- Ta3Se2 in Aem2, fixed Ta3S2 cell: PBE average distance from each atom to its closest neighbor 2.561 Å, average distance from the Se site to its first coordination shell 2.566 Å
- ordered Si0.5Ge0.5O2 in Pnc2: r²SCAN crystallographic density D_x 5.425 g/cc, average distance from each atom to its closest neighbor 1.780 Å, unit-cell edge length a 4.639 Å, lattice parameter b 4.196 Å, unit-cell parameter c 5.181 Å, avg. NN distance at the Si site (6 neighbors) 1.802 Å
- Mn4WVCr2 in R-3m: r²SCAN near-Fermi-level density of states (DOS, window half-width ≈ 0.2 eV) 1.184 states/eV per atom
- molybdenum(IV) selenide (MoSe2) in Pa-3, pressure: 1.5 GPa: LDA net magnetization 0.52 Bohr magnetons per atom
- Ni3Pd3GeSi2 in P-6, +0.8% (0001) biaxial strain: PBEsol out-of-plane strain ε_⊥ for the (0001) orientation -1.145 %
- ordered In0.5Al0.5Sb in P-4m2: WC heat of formation -0.10 eV per atom
- H-phase Ti2CS: PBE (remark: doubtful: it includes the strain energy of another functional's geometry) heat of formation -1.33 eV per atom
- Si2GeO6 in C2, ε = +1.5% along [100], all other strain components zero: PET-OMAD-S (machine-learned potential) energy relative to the unstrained structure 0.612 meV atom⁻¹, longitudinal stress in uniaxial tension (+) or compression (−) 0.995 GPa
- Sn5C3Ge2 in I-4m2, at 3 GPa: PBE near-Fermi-level density of states (DOS, window half-width ≈ 0.2 eV) 0.149 states/eV per atom
- GeAs2S2Te2 in R-3m, fixed GeSb2S2Te2 cell: rev-vdW-DF2 theoretical electronic band gap 0.00 eV
- SnSi6C7 in R3m, -1% (0001) biaxial strain: r²SCAN out-of-plane strain ε_⊥ for the (0001) orientation 0.212 %
- MnCu2SiTe4 in I-42m, pressure: 4 GPa: revPBE net magnetization 0.60 Bohr magnetons per atom
- CaSn in Cmcm: PET-OMat-S (machine-learned potential) volume 30.8 Å³ per atom
- NbNiSi in F-43m: PET-OMat-S (machine-learned potential) heat of formation -0.38 eV per atom
- Ru3Sb in Pm-3m: SevenNet-l3i5 (machine-learned potential) min. optical phonon freq. at Γ (imag. as negative) 63.17 cm^-1
- Mo3S5Te, 2D sheet: PBEsol hole eff. mass (directional harmonic avg.) 0.667 m₀
- ordered Sn0.125Si0.875C in R3m, -0.5% (0001) biaxial strain: PET-OMat-S+D3(BJ) (machine-learned potential) volume 10.8 Å³ per atom
- Si2CGe in Cm, +2% strain applied along the [100] axis: LDA near-Fermi-level density of states (DOS, window half-width ≈ 0.4 eV) 0.189 states/eV per atom
- InScO2Se in P2/m: HSEsol (remark: doubtful: the step to a band edge, which was taken from another method's bands, may not hold here) theoretical electronic band gap 0.00 eV
- ordered HgS0.375Se0.375Te0.25 in P3m1: LDA crystallographic density D_x 8.167 g/cc, average distance from each atom to its closest neighbor 2.585 Å, unit-cell edge length a 4.278 Å, unit-cell parameter c 28.14 Å, avg. NN distance at the Hg site (4 neighbors) 2.630 Å
- MnAuK2Cl6 in P-3m1: MACE-MPA-0 (machine-learned potential) (remark: without LO-TO splitting) highest Γ-point phonon frequency 240 cm^-1
- In3AsSb2 in I-4m2: PET-OMAD-S (machine-learned potential) elastic tensor component C44 29.31 GPa, Voigt-Reuss-Hill Poisson ratio ν_VRH 0.295, theoretical Vickers hardness (H_v, empirical model) 3.267 GPa, aggregate compressional wave velocity V_P 3.624 km s⁻¹, speed of sound (shear waves, polycrystal) 1.955 km s⁻¹, Debye temperature derived from elastic moduli 203.8 K
- Ga4Al2P3As3 in P1, -1% strain applied along the [010] axis: r2SCAN+D3(BJ)-ATM (remark: doubtful: the result may have an error that comes from the set-up or the analysis) hole eff. mass (directional harmonic avg.) 0.238 m₀
- Ru2TaTi in P4/mmm, -1% (001) biaxial strain: PBE average v_F 3.496 10⁵ m/s